First-principles data

CoBO₃ in R3̄c, rhombohedral, temperature: 300, mass of: Co, mass: 27.0; Boltzmann equation in r2SCAN, with Co's mass set to 27; average lattice thermal conductivity at 300 K (BTE, r2SCAN) with the atomic mass of one element changed: 79.70 W/m·K; largest eigenvalue of κ_lat (r2SCAN, phonon BTE, T = 300 K, one element's mass altered): 80.28 W/m·K; minimum over directions of the lattice thermal conductivity κl at 300 K from r2SCAN Boltzmann transport with mass substitution on one element: 78.54 W/m·K; κ_lat anisotropy ratio (max/min) at 300 K from the r2SCAN phonon BTE with mass substitution on a single element: 1.02; orientationally averaged lattice thermal conductivity κl at 300 K with monoisotopic elements and mass substitution on one species (Peierls–Boltzmann equation, r2SCAN): 81.44 W/m·K; average phonon linewidth-to-frequency ratio at 300 K from the r2SCAN Boltzmann transport equation with the mass of one element modified: 0.32 %
CoBaN in Pnma, orthorhombic; r2SCAN; bulk modulus B0: 54 GPa